Within r2SCAN, K₃Mg₃Mn₂Zn₇P₉ in Cm is found to have a volume of 20.7 Å³ per atom.

Within r2SCAN+rVV10, YSnON in R3m is found to have a density of 5.63 g/cm³, an energy above competing phases of 244 meV/atom and a cohesive energy of 5.60 eV/atom.

Within r2SCAN, the (010) facet of Cr₆PdGa₄ in Cmc2₁ is found to have a work function of 3.60 eV.

Within DD-r2SCANH, layered hexagonal AlN in P63/mmc is found to have an excess of the least direct gap over the band gap by DD-r2SCANH of 0.00 eV.

GeRu₂O₆ in P4₂/mnm was studied in r2SCAN, where its largest atomic moment equals 0.98 μB, its magnetisation equals 0.00 T and its lead of parallel spins over the best other order equals -205 meV per magnetic atom.

Within r2SCAN+rVV10, Zn₁₀Fe₃P₁₁S₃₆ in P1 is found to have a largest atomic moment of 3.29 μB, a magnetisation of 0.03 T and a lead of parallel spins over the best other order of -192 meV per magnetic atom.

Within r2SCAN, Ag₂Ir₂O₅ in C2/m is found to have a density of 10.52 g/cm³, an energy above competing phases of 48 meV/atom, a cohesive energy of 4.43 eV/atom and a states at Fermi level of 0.45 per eV per atom.

SbTe₂ in P3̄m1 was studied in r2SCAN+rVV10, where its density equals 6.56 g/cm³, its cohesive energy equals 2.64 eV/atom and its states at Fermi level equals 0.678 per eV per atom.

Within r2SCAN, TaCr2Al in Fm-3m is found to have a largest atomic moment of 2.22 μB, a magnetisation of 0.80 T, a size of the spin polarisation at Fermi level of 92 % and a lead of parallel spins over the best other order of 145.7 meV per magnetic atom.

Within r2SCAN, WFeSi in F4̄3m is found to have a density of 10.62 g/cm³, an energy above competing phases of 97 meV/atom and a cohesive energy of 5.93 eV/atom.

Sc₂ZrO₅ in P1̄ was studied in r2SCAN, where its density equals 4.63 g/cm³, its energy above competing phases equals 24 meV/atom and its cohesive energy equals 7.28 eV/atom.

ordered CdTe₀.₅Se₀.₅ in Pna2₁ was studied in r2SCAN+rVV10, where its net magnetic moment equals 0.00 μB per atom.